DFT results

compound  space group  system  functional  remark  defect formation energy [eV]
KSb4F13  I-4  neutral F vacancy (site 4 of 4), 36-atom cell, from the pure elements  DFT-PBEsol  -  4.6
cubic NpAl$_3$  Pm$\bar{3}$m  neutral vacant Np site, Al-rich limit, 32-atom supercell  PET-OMat-S (machine-learned potential)  -  1.0
tetragonal Ta$_3$Mo$_3$C$_4$  P4mm  neutral vacant Ta site (site 1 of 3), relative to the pure elements, supercell of 40 atoms  DFT-r2SCAN  -  4.3
orthorhombic cadmium stannate (Cd$_2$SnO$_4$)  Pbam  neutral Ti interstitial defect, relative to the pure elements, supercell of 28 atoms  DFT-HSE06  doubtful: it includes the strain energy of another functional's geometry  1.7
Sc3In3Ga2N8  C2/m  neutral Ga-on-In antisite (site 2 of 2), 48-atom cell, from the pure elements  MACE-MPA-0 (machine-learned potential)  -  -0.7
TlCoB2O6  R-3  neutral Co-on-B antisite, 30-atom cell, from the pure elements  DFT-r2SCAN  -  3.6
trigonal Ba$_3$Ti$_2$MnO$_9$  P$\bar{3}$m1  neutral vacant Ba site (site 1 of 2), relative to the pure elements, supercell of 45 atoms  vdW-DF2  doubtful: it includes the strain energy of another functional's geometry  8.1
Pt2Ag3  P2/m  neutral Ag vacancy (site 3 of 3), 30-atom cell, Pt-rich  TM  doubtful: it includes the strain energy of another functional's geometry  1.6
orthorhombic strontium carbonate (SrCO$_3$)  Imm2  neutral vacant O site (4-fold site), relative to the pure elements, supercell of 30 atoms  r²SCAN+D4  -  4.8
monoclinic PdSnS$_4$  C2/m  neutral antisite Sn on the Pd sublattice, relative to the pure elements, supercell of 36 atoms  r²SCAN+rVV10  -  -0.7
Ti4CuAl  P4/mmm  neutral Ti-on-Cu antisite, 24-atom cell, from the pure elements  MS0  doubtful: it includes the strain energy of another functional's geometry  1.3
rhombohedral In$_6$GaPAs$_6$  R3m  neutral antisite Ga on the As sublattice (site 1 of 6), relative to the pure elements, supercell of 42 atoms  mBEEF  doubtful: it includes the strain energy of another functional's geometry  2.1
Y6Zn5Al  Cmmm  neutral Zn vacancy (site 3 of 3), 36-atom cell, from the pure elements  BEEF-vdW  doubtful: it includes the strain energy of another functional's geometry  1.4
monoclinic Cd$_6$S$_5$Se  P2/m  neutral Cd interstitial, relative to the pure elements, supercell of 48 atoms  DFT-HSE06  doubtful: it includes the strain energy of another functional's geometry  2.1
CuCoAs  P4/nmm  neutral As vacancy, 24-atom cell, from the pure elements  DFT-PBEsol  -  2.0
rhombohedral Hf$_4$O  R$\bar{3}$  neutral H interstitial defect, O-rich limit, 30-atom supercell  SevenNet-0 (machine-learned potential)  -  -0.5
Rh2ZnIn2  P4/mbm  neutral In vacancy, 30-atom cell, from the pure elements  DFT-PBEsol  doubtful  2.0
triclinic In$_4$Al$_3$P$_3$As$_4$  P1  neutral antisite As on the In sublattice (site 2 of 4), relative to the pure elements, supercell of 42 atoms  DFT-r2SCAN  -  1.9
SnGe  Cm  neutral Sn vacancy (next to 3 Ge and 1 Sn), 36-atom cell, Ge-rich  DFT (LDA)  doubtful: a label or description may not fit the structure that was computed  2.0
tetragonal Fe$_7$Ir  I4/mmm  neutral vacant Fe site (site 3 of 3), Ir-rich limit, 32-atom supercell  DFT-r2SCAN  -  2.1
monoclinic La$_6$P$_3$As$_2$Bi  C2/m  neutral Xe interstitial defect, relative to the pure elements, supercell of 36 atoms  PET-OMat-S (machine-learned potential)  -  4.0
Ti4CrPd3  P4/mmm  neutral Cr vacancy, 32-atom cell, from the pure elements  DFT-PBEsol  -  1.6
VMoNbS$_6$  -  neutral vacant S site (next to 2 Mo and 1 V) in a sheet, relative to the pure elements, supercell of 27 atoms  r²SCAN+rVV10  -  2.8
ScTaRuIr  F-43m  neutral Ta vacancy, 32-atom cell, from the pure elements  OFR2  doubtful: it includes the strain energy of another functional's geometry  1.0
triclinic TlGeF$_2$Br  P$\bar{1}$  neutral vacant Tl site, relative to the pure elements, supercell of 30 atoms  DFT (LDA)  doubtful: it includes the strain energy of another functional's geometry  2.5
orthorhombic Al$_5$Ge  Cmmm  neutral antisite Ge on the Al sublattice (site 3 of 3), Al-rich limit, 36-atom supercell  DFT-r2SCAN  -  -0.1
trigonal Zr$_3$PdCu$_2$Al$_3$  P31m  neutral antisite Zr on the Cu sublattice, relative to the pure elements, supercell of 27 atoms  r²SCAN+rVV10  -  2.7
SnCaN2  I-42d  neutral native Ca interstitial, supercell size: 32 atoms, reference: pure elements  MS0  doubtful: it includes the strain energy of another functional's geometry  2.5
orthorhombic K$_2$P$_3$  Fddd  neutral K interstitial, P-rich limit, 40-atom supercell  PET-OMat-S (machine-learned potential)  -  1.6
orthorhombic rubidium metaarsenite (RbAsO$_2$)  Pbcm  neutral vacant Rb site, relative to the pure elements, supercell of 32 atoms  AM05  doubtful: it includes the strain energy of another functional's geometry  4.2
rhombohedral La$_2$FeAlO$_6$  R$\bar{3}$  neutral H interstitial defect, relative to the pure elements, supercell of 40 atoms  DFT-PBEsol  not the ground state  0.7
monoclinic Zr$_2$Ta$_2$WC$_5$  C2/m  neutral vacant C site (next to 2 Ta and 4 Zr), relative to the pure elements, supercell of 30 atoms  DFT-HSE06  doubtful: it includes the strain energy of another functional's geometry  0.5